* monoclinic Zr2C in C2/m, sulfur incorporated on the carbon sublattice, site fraction 1/12: HSE DOS within ~0.4 eV of E_F 0.485 states/eV per atom